Relaxed structures from a DFT study of these cases:
- solid C4H14B2Cl6N2Si2 (SMILES C[Si](C)(Cl)[NH+]1[B-](Cl)(Cl)[NH+]([Si](C)(C)Cl)[B-]1(Cl)Cl); molecular crystal
- gaseous C4H14B2Cl6N2Si2 (SMILES C[Si](C)(Cl)[NH+]1[B-](Cl)(Cl)[NH+]([Si](C)(C)Cl)[B-]1(Cl)Cl)

They can include metastable forms, forms that only their symmetry keeps from distorting, and reference structures, such as a clean host or a free molecule. Many lattices were held, and may come from another functional.

The crystal (C4H14B2Cl6N2Si2), relaxed in rev-vdW-DF2 with the lattice free:
{"group": "Pbca", "cell": {"a": 8.783, "b": 13.29, "c": 13.747}, "sites": [["B", "8c", 0.038, 0.5202, 0.9258], ["C", "8c", 0.1101, 0.7142, 0.1886], ["C", "8c", 0.1327, 0.0773, 0.1018], ["Cl", "8c", 0.0865, 0.079, 0.6652], ["Cl", "8c", 0.2269, 0.744, 0.4706], ["Cl", "8c", 0.2291, 0.0019, 0.3765], ["H", "8c", 0.012, 0.738, 0.6695], ["H", "8c", 0.0355, 0.1291, 0.0931], ["H", "8c", 0.0548, 0.1319, 0.479], ["H", "8c", 0.0733, 0.6578, 0.2426], ["H", "8c", 0.1187, 0.0149, 0.0502], ["H", "8c", 0.1322, 0.0467, 0.1762], ["H", "8c", 0.1968, 0.7376, 0.7229], ["N", "8c", 0.0322, 0.5795, 0.0268], ["Si", "8c", 0.1896, 0.6493, 0.0806]]}

A free molecule (2 B, 4 C, 6 Cl, 14 H, 2 N and 2 Si atoms), relaxed in rev-vdW-DF2:
30
pbc="F F F"
H 3.469 2.032 -0.574
H 3.112 3.44 -1.604
H 2.263 3.236 -0.044
H -0.699 3.175 -1.59
H 0.365 3.67 -2.938
H -0.706 2.252 -3.123
H -3.469 -2.032 0.574
H -3.112 -3.44 1.604
H -2.263 -3.236 0.044
H 0.699 -3.175 1.59
H -0.365 -3.67 2.938
H 0.706 -2.252 3.123
H 1.724 -0.144 -0.571
H -1.724 0.144 0.571
Cl 0.38 -2.335 -1.104
Cl -1.607 -0.225 -2.058
Cl 1.607 0.225 2.058
Cl -0.38 2.335 1.104
Cl 2.162 0.733 -3.381
Cl -2.162 -0.733 3.381
B -0.321 -0.658 -0.834
B 0.321 0.658 0.834
C 2.668 2.703 -0.918
C -0.075 2.805 -2.415
C -2.668 -2.703 0.918
C 0.075 -2.805 2.415
N 0.858 0.41 -0.658
N -0.858 -0.41 0.658
Si 1.323 1.762 -1.79
Si -1.323 -1.762 1.79
